Calculated properties

Within r2SCAN, As1 C1 Li2 O7 V1 [P2_1/m] is found to have a V 3d orbital occupancy per atom of 3.1, a DOS-weighted average of E − E_VBM over occupied V 3d states of -2.39 eV, a C 2p orbital occupancy per atom of 1.4, a DOS-weighted average of E − E_VBM over occupied C 2p states of -7.95 eV, an As 4s orbital occupancy per atom of 0.5 and a DOS-weighted average of E − E_VBM over occupied As 4s states of -10.81 eV.
C10H4F2O2S [Pnma] was studied in r2SCAN+rVV10, where its C 2p orbital occupancy per atom equals 2.5, its DOS-weighted average of E − E_VBM over occupied C 2p states equals -5.52 eV, its H 1s orbital occupancy per atom equals 0.6, its DOS-weighted average of E − E_VBM over occupied H 1s states equals -6.64 eV, its O 2p orbital occupancy per atom equals 4.1 and its DOS-weighted average of E − E_VBM over occupied O 2p states equals -6.02 eV.
Within r2SCAN+rVV10, Ba2 Br6 K1 Rb1 [R3] is found to have a Br 4p orbital occupancy per atom of 5.8 and a DOS-weighted average of E − E_VBM over occupied Br 4p states of -0.54 eV.
Eu1 K5 P4 Ta1 [Cc] was studied in r2SCAN+rVV10, where its P 3p orbital occupancy per atom equals 4.3 and its DOS-weighted average of E − E_VBM over occupied P 3p states equals -2.31 eV.
Within r2SCAN, Mg4 Sc1 Zn5 [P4/mmm] is found to have a Sc 3d orbital occupancy per atom of 2.3, a Sc 3d-band center vs. EF (occupied states) of -1.54 eV, a Zn 3d orbital occupancy per atom of 10 and a Zn 3d-band center vs. EF (occupied states) of -7.61 eV.
Within r2SCAN, zinc-blende MnSe [F-43m] is found to have a Mn 3d orbital occupancy per atom of 5.3, a DOS-weighted average of E − E_VBM over occupied Mn 3d states of -2.36 eV, a Se 4p orbital occupancy per atom of 5.1 and a DOS-weighted average of E − E_VBM over occupied Se 4p states of -2.40 eV.
Within r2SCAN+U, Cu1 F9 Pd2 Rb3 [C2/m] is found to have a F 2p orbital occupancy per atom of 5.7 and a DOS-weighted average of E − E_VBM over occupied F 2p states of -3.85 eV.
Sc2Au8Zn [Immm] was studied in r2SCAN, where its Sc 3d orbital occupancy per atom equals 1.9, its Sc 3d-band center vs. EF (occupied states) equals -2.85 eV, its Au 5d orbital occupancy per atom equals 9.7, its Au 5d-band center vs. EF (occupied states) equals -4.73 eV, its Zn 3d orbital occupancy per atom equals 10 and its Zn 3d-band center vs. EF (occupied states) equals -7.72 eV.